DFT results

When the (110) face of La5Se4S in I4/mmm (6.0-Å-thick slab) is calculated with r2SCAN, the E_surf is 0.5 J/m^2.
We ran r2SCAN+D3(BJ) on the (100) face of tetragonal Al3PdCe (6.4-Å-thick slab) and found that its E_surf is 1.7 J/m^2.
We ran BEEF-vdW on the (11-20) face of LaCsTe2 in R-3m (14.1-Å-thick slab) (remark: doubtful: it includes the strain energy of another functional's geometry) and found that its E_surf is 0.4 J/m^2.
When the (11-20) surface of TaMoN2 in P-3m1 (4.3 Å film) is calculated with MACE-MPA-0 (machine-learned potential), the E_surf is 2.2 J/m^2.